DFT results

With HSE06 ΔSCF on r²SCAN geometries, we obtain for $\mathrm{O_{i}}$ in c-Si (charge 0, atom: Si with 1 O at 1.61 Å and 3 Si at 2.33 Å, 1.6 Å from the defect) (remark: such values missed their lab check; one k-point can split like atoms by about 0.3 eV; the frozen core may make Si's shifts 10 to 20% too large; r2SCAN's shift here is over 25% off that measured for like bonds) a core-level Si 2p binding-energy shift (relative to the perfect crystal) of 0.55 eV.